ordered Mg0.5Zn0.5GeO2 (No. 6)
functional: LDA
hole conductivity effective mass (directional harmonic mean): 1.570 m0

SrPbF4 (No. 166)
functional: PBEsol
remark: doubtful
hole conductivity effective mass (directional harmonic mean): 4.787 m0

ordered PbHf0.5Zr0.5O3 (No. 107)
functional: PBEsol
hole conductivity effective mass (directional harmonic mean): 0.559 m0

ordered Ge1.5Si1.5N4 (No. 146), -1% biaxial strain parallel to (0001)
functional: PBE
remark: doubtful
hole conductivity effective mass (directional harmonic mean): 1.355 m0
total energy per atom referenced to zero strain: 3.401 meV/atom

ordered WS0.5Se0.5Te (No. 156), P = 0.5 GPa
functional: GLLB-SC
hole conductivity effective mass (directional harmonic mean): 0.956 m0

ZnSiN2 (R3m), at 5 GPa
functional: MS2
hole conductivity effective mass (directional harmonic mean): 0.628 m0

WHfO5 (No. 107)
functional: LDA
remark: doubtful
hole conductivity effective mass (directional harmonic mean): 1.569 m0

SnAl2BaO6 (No. 155), P = 7.5 GPa
functional: PBEsol
remark: doubtful
hole conductivity effective mass (directional harmonic mean): 0.931 m0

La2O2Se (No. 164), uniaxial strain ε = +1% along [0001]
functional: TPSS
hole conductivity effective mass (directional harmonic mean): 0.927 m0

ordered WS1.75Se0.25 (No. 156), uniaxial strain ε = -3% along [11-20]
functional: r²SCAN
hole conductivity effective mass (directional harmonic mean): 0.937 m0

ordered Sc0.75In0.25N (No. 65), -2.4% biaxial strain parallel to (001)
functional: PBE
hole conductivity effective mass (directional harmonic mean): 0.399 m0
total energy per atom referenced to zero strain: 19.21 meV/atom
direction-averaged in-plane stress σip (positive for tension): -10.95 GPa

ScIn3O6 (No. 146)
functional: mBJ
remark: doubtful
hole conductivity effective mass (directional harmonic mean): 2.371 m0

CuAlGeSe4 (I-4), +2% biaxial strain in the (100) plane
functional: PBEsol
hole conductivity effective mass (directional harmonic mean): 0.268 m0
total energy per atom referenced to zero strain: 3.481 meV/atom
direction-averaged in-plane stress σip (positive for tension): 1.228 GPa

ordered BaZr0.5Ti0.5O3 (No. 25), uniaxial strain ε = -0.75% along [001]
functional: LAK
remark: doubtful
hole conductivity effective mass (directional harmonic mean): 1.354 m0

Al4GaInAs6 (No. 21), biaxially strained by +2.4% in the (001) plane, cell otherwise fixed
functional: PBEsol
hole conductivity effective mass (directional harmonic mean): 0.138 m0
total energy per atom referenced to zero strain: 12.20 meV/atom
direction-averaged in-plane stress σip (positive for tension): 3.332 GPa

Cd3BeS2Se2 (No. 156), +1% biaxial strain parallel to (11-20)
functional: GLLB-SC
hole conductivity effective mass (directional harmonic mean): 0.461 m0

Al7As4Sb3 (No. 160), biaxially strained by +1% in the (0001) plane, cell otherwise fixed
functional: optB88-vdW
hole conductivity effective mass (directional harmonic mean): 0.228 m0

w-BN (No. 186)
functional: r²SCAN
hole conductivity effective mass (directional harmonic mean): 0.666 m0

Al3P2As (P3m1), on the lattice of Ga3P2As
functional: PBE+D3
hole conductivity effective mass (directional harmonic mean): 0.312 m0

Bi2Cs3Br9 (No. 164), uniaxial strain ε = +4.5% along [1-100]
functional: PBEsol
hole conductivity effective mass (directional harmonic mean): 1.053 m0
total energy per atom referenced to zero strain: 2.846 meV/atom
axial stress under uniaxial loading (tensile positive): 0.508 GPa

ordered WSe1.75Te0.25 (No. 156), biaxially strained by +3% in the (0001) plane, cell otherwise fixed
functional: GFN1-xTB (tight binding)
hole conductivity effective mass (directional harmonic mean): 0.683 m0
total energy per atom referenced to zero strain: 20.04 meV/atom
direction-averaged in-plane stress σip (positive for tension): 5.325 GPa

ordered GaTe0.25Se0.5S0.25 (No. 160), [11-20] axis strained by -2.25%, remaining dimensions unchanged
functional: PBE+D3(BJ)
remark: doubtful: the gap is so narrow that the bands may be inverted
hole conductivity effective mass (directional harmonic mean): 0.241 m0

PbGeO2 (No. 8)
functional: rev-vdW-DF2
hole conductivity effective mass (directional harmonic mean): 2.285 m0

defect chalcopyrite Ga2ZnS4, uniaxial strain ε = -0.5% along [100]
functional: GLLB-SC
hole conductivity effective mass (directional harmonic mean): 0.505 m0